the interface of Si0.5Ge0.5 on Si(110) / r2SCAN (remark: the alloy is an ordered stand-in) / valence band offset of Si0.5Ge0.5 with respect to Si 0.40 eV / conduction band offset of Si0.5Ge0.5 with respect to Si -0.02 eV
cubic AlP (110)/rhombohedral ZnSnO3 (11-20) interface / r2SCAN+rVV10 / interface separation energy 2.13 J m-2 / minimum atom–atom distance between film and substrate 1.68 angstrom / interface dipole (ID) -0.83 eV
a-Ga0.7Zr0.3O1.41N0.16/GaN interface / r2SCAN with hybrid band edges (remark: a learned potential made the glass) / valence band offset (VBO, barrier for holes from the semiconductor into the insulator) 0.609 eV
cubic SiGe (110) covered by cubic PbSe (110) / r2SCAN+rVV10 with HSE06 band edges / valence band offset of the film with respect to the substrate -0.26 eV
tetragonal Pd4S (100)/orthorhombic FeAl3Si2 (001) interface / r2SCAN+rVV10 / interface separation energy 4.80 J m-2 / minimum atom–atom distance between film and substrate 2.28 angstrom / contact potential difference (CPD) 0.40 eV
monoclinic CuAl (10-1)/cubic ZnS (110) interface / r2SCAN+rVV10 / minimum atom–atom distance between film and substrate 2.27 angstrom / interface dipole (ID) -0.42 eV
Fm-3m Co(100) on F-43m ZnSe(100) / r2SCAN+rVV10 with HSE06 band edges (remark: this method failed a lab check: a barrier's change between two metals on one substrate) / n-type Schottky barrier height 1.42 eV / p-type Schottky barrier height 0.93 eV; vs measured: Co on ZnSe: Schottky barrier for electrons 1.72 eV
largely disordered Ni3Hf on amorphous HfO2 / r2SCAN with HSE06 band edges (remark: a learned potential made the glass; doubtful) / p-type Schottky barrier height 4.11 eV
Pt_W at the WSi2(110)/Si(111) interface, 1.95×10¹⁴/cm² / r2SCAN (remark: another sort of site lies lower; a lone dopant may differ; an idealized interface; this method failed its lab check) / n-SBH shift relative to the undoped interface 0.01 eV
In0.5Ga0.5As/InP on InP(001) / HSE06 + SOC / conduction band offset of the second layer with respect to the first layer 0.292 eV / valence band offset of the first layer with respect to the second layer 0.440 eV / theoretical band gap of the first layer 0.652 eV / theoretical band gap of the second layer 1.384 eV
MgS0.375Te0.625/AlSb on AlSb(110) / HSE06 + SOC / valence band offset of the first layer with respect to the second layer -1.464 eV / theoretical band gap of the first layer 2.745 eV / theoretical band gap of the second layer 1.543 eV
BaZrO3/PbHfO3 on PbHfO3(001) / a dielectric-dependent hybrid + SOC / valence band offset of the first layer with respect to the second layer -1.063 eV / theoretical band gap of the first layer 5.282 eV / theoretical band gap of the second layer 3.484 eV